Calculated properties

With r2SCAN with HSE06 band edges, we obtain for the Cl interstitial in alpha-gallia (R-3c) (remark: a lower state may be missing; the guest may have taken a host atom's site; such peaks were too low in GaN) a photoluminescence peak energy for radiative recombination of a valence-band hole with the defect in charge state -1 of 1.48 eV.
Calculations on Pb on Zr's site in HfZrO4 (Cmmm) with r2SCAN with HSE06 band edges (remark: such peaks were too low in GaN) yield a photoluminescence peak energy for radiative recombination of a valence-band hole with the defect in charge state -2 of 1.81 eV.
Calculations on the Ni interstitial in anatase titania (I41/amd) with r2SCAN with HSE06 band edges (remark: a lower state may be missing; such peaks were too low in GaN) yield an Eem (radiative e⁻ capture, initial charge +3) of 1.18 eV.
With r2SCAN with HSE06 band edges, we obtain for Cr incorporated on the Al sublattice in aluminum arsenide (remark: such peaks were too low in GaN; this method missed its lab check on levels) a photoluminescence peak energy for radiative recombination of a valence-band hole with the defect in charge state -1 of 1.15 eV.
Calculations on Ag incorporated on the Si sublattice in 3C-silicon carbide with r2SCAN with HSE06 band edges (remark: such peaks were too low in GaN) yield a photoluminescence peak energy for radiative recombination of a valence-band hole with the defect in charge state -1 of 1.55 eV.
With r2SCAN with HSE06 band edges, we obtain for the Cu interstitial in tetragonal zirconium oxide (remark: a lower state may be missing; such peaks were too low in GaN) an Eem (radiative e⁻ capture, initial charge +2) of 2.15 eV.
With r2SCAN with HSE06 band edges, we obtain for interstitial Cl in ferroelectric LiTaO3 (R3c) (remark: a lower state may be missing; such peaks were too low in GaN) an Eem (radiative e⁻ capture, initial charge 0) of 1.44 eV.
Calculations on Ba incorporated on the Ga sublattice in gallium(III) nitride with r2SCAN with HSE06 band edges (remark: such peaks were too low in GaN; this method missed its lab check on levels) yield an Eem (radiative e⁻ capture, initial charge 0) of 1.42 eV.
Calculations on Ag incorporated on the Si sublattice in α-quartz silicon dioxide (P3221) with r2SCAN with HSE06 band edges (remark: an unsure finite-size correction; such peaks were too low in GaN) yield a photoluminescence peak energy for radiative recombination of a valence-band hole with the defect in charge state -2 of 3.82 eV.
With r2SCAN with HSE06 band edges, we obtain for Sn incorporated on the Sr sublattice in cubic strontium titanium oxide (Pm-3m) (remark: such peaks were too low in GaN) a photoluminescence peak energy for radiative recombination of a valence-band hole with the defect in charge state 0 of 0.62 eV.
Calculations on the As interstitial in boron carbide (Cm) with r2SCAN with HSE06 band edges (remark: a lower state may be missing; such peaks were too low in GaN) yield an Eem (radiative e⁻ capture, initial charge 0) of 1.09 eV.
Calculations on Nb incorporated on the Zr sublattice in ordered PbZr0.5Ti0.5O3 (R3m) with r2SCAN with HSE06 band edges (remark: a charge may not be stable; such peaks were too low in GaN; this method missed its lab check on levels) yield a photoluminescence peak energy for radiative recombination of a valence-band hole with the defect in charge state 0 of 2.77 eV.